Simulation summary

At the HSE06 on r²SCAN geometries level, an O atom (neighbours In at 2.07 Å (which has 5 O), In at 2.18 Å (4 O), In at 2.25 Å (5 O), In at 2.44 Å (6 O); 3.7 Å from the defect) at interstitial H (charge -1; as H on metal; nearest metals In at 1.7 Å, Zn at 3.2 Å, Ga at 3.4 Å, Ga at 3.7 Å and Zn at 3.8 Å) in InGaZnO4 (amorphous, low density, 4.75 g/cm³) (remark: such values missed their lab check; a learned potential made the glass; usually not the lowest form at this charge) shows a ¹⁷O NMR quadrupolar coupling parameter C_Q of -2.61 MHz and an asymmetry parameter η of the electric field gradient tensor of 0.37.
According to HSE, interstitial Ru in monoclinic HfO2 (space group P21/c) (net spin 1 μB at charge +1 and 0 μB at charge 0) (remark: the host also self-traps holes; such barriers missed their lab check, and real ones can be far lower) has a Marcus activation energy for hole capture by the defect in charge state 0 of 2.41 eV.
At the HSE level, substitutional F_O in a TiN(111)/o-Hf0.5Zr0.5O2/TiN(111) stack (distance to the outermost electrode plane 1.4 Å, interface 2, neighbours: 2 Hf, 3 Ti, sheet density 6.3×10¹³ cm⁻²) (remark: one site in one model; the defect moves or rebonds away from this site; run without spin) shows a Bader charge transfer from defect to electrode, in electrons gained by the electrode of 0.30 and a fluorine Bader charge of -0.88 e.
At the LAK on r²SCAN geometries level, antimony-doped 4H-SiC (P6_3mc) with [Sb_Si] = 7.6×10²⁰ cm⁻³ (1.56% of that sublattice) (neutral dopant in a periodic supercell, hexagonal site with 4 C neighbors, undoped r2SCAN lattice parameters, 3m site symmetry, without SOC) (remark: the same calculation in HSE06 missed its lab check; another form is close in energy, and other methods may prefer it) shows a m*_opt ∥ c (undoped host, rigid bands, same n) of 0.566 m₀ and an optical effective mass perpendicular to the c axis (undoped host, rigid bands, same electron concentration) of 0.388 m₀.